DFT results

Formula	Space group	System	Theory	Remark	⁸⁹Y hyperfine A-tensor eigenvalue of smallest magnitude [MHz]	⁸⁹Y hyperfine A-tensor eigenvalue of second-largest magnitude [MHz]	⁸⁹Y principal hyperfine coupling constant (largest in magnitude) [MHz]
hexagonal lanthanum sesquioxide	No. 164	Zr–Y complex (ZrLa–YLa), charge 0, spin 1/2, about Cs symmetry, nucleus: Y with 6 O at 2.25 to 2.41 Å, part of the defect, 3.95 Å from the atom with the most spin	HSE06	this charge is never the stable one; the isotropic part lacks core polarization	-5.96	-6.07	-6.74
corundum (aluminum(III) oxide)	-	Y–C complex (YAl–CO), charge 0, spin 1, about C1 symmetry, nucleus: Y with 5 O at 2.06 to 2.33 Å and 1 C at 2.35 Å, part of the defect, 2.35 Å from the atom with the most spin	HSE06	the isotropic part lacks core polarization	-26.6	-26.9	-41.6